DFT results

Ca2PtAl3 [R-3m], neutral C interstitial, 24-atom cell; r²SCAN; largest displacement magnitude among host-lattice atoms 0.324 Å
Y3Si [Pnma], Va_{Y}^× defect (14-fold site), 32-site supercell; r²SCAN; largest displacement magnitude among host-lattice atoms 0.276 Å
SiO2 [P1], Au substituting for Si (site 2 of 4), 1 in 8; r²SCAN; average bond length at the dopant site (4 nearest neighbors) 2.012 Å; volumetric strain based on volume per atom -6.239 %
Y2SnN [P63/mmc]; r²SCAN; electronic density of states near the Fermi level (within about 0.2 eV) 0.297 states/eV per atom
CoNiAs [P-62m]; PBEsol+DMFT; max. long-lived d moment (PM state) 0.277 μB; largest equal-time local magnetic moment of any d shell 1.432 μB
(10-10) CsNiI3 surface [P63/mmc], 6.8 Å thin film; GGA-PBEsol (remark: not the ground state); magnetic moment 0.4 μB/atom
Sc3CoGa3Sn2 [P-62m]; r²SCAN; electronic density of states near the Fermi level (within about 0.2 eV) 0.410 states/eV per atom
MgMnVP2O8F2 [P-1], neutral F vacancy, 30-atom cell; r²SCAN; total spin magnetic moment of the cell 13 μB; largest on-site spin moment 4.182 μB
AgHgSBr [Pmma], Au substituting for Hg (site 1 of 2), 25% Au; r²SCAN; a 10.83 Å; b lattice parameter 4.444 Å; lattice parameter c 8.730 Å; average bond length at the dopant site (2 nearest neighbors) 2.310 Å; volumetric strain based on volume per atom -3.416 %
H2MoO3Cl2 [Pmn21], Ta_{Mo} defect, 1 out of 4; rev-vdW-DF2; energy of substitution -0.6 eV
PbSe [P63/mmc]; r²SCAN; formation energy per atom -0.6 eV per atom; vs measured: PbSe (Fm-3m): formation enthalpy = -102.9 kJ/mol, or -0.5332 eV/atom (298 K)
lanthanum(III) tungstate [C2/c], Ru_{W} defect (4-fold site), 1 out of 6; r2SCAN+rVV10; calculated energy separation between the highest filled and lowest empty states 1.205 eV